DFT results

compound	system	functional	remark	ΔE_elec of reaction [eV]	Gibbs free energy change at 200 °C for gaseous reactants and products each at 1 bar [eV]	Gibbs free energy change at 300 °C for gaseous reactants and products each at 1 bar [eV]	Gibbs free energy change at 400 °C for gaseous reactants and products each at 1 bar [eV]
reaction Ru(CH2CHCHCH2)(PhEt)(g) + 12 (CH3)2NNH2(g) → Ru(s) + 12 CH3NCH2(g) + 12 HCN(g) + 20 H2(g)	PhEt: ethylbenzene	optB88-vdW//rev-vdW-DF2	this method missed its lab check, putting depositions too far uphill	20.19	-7.21	-11.71	-16.27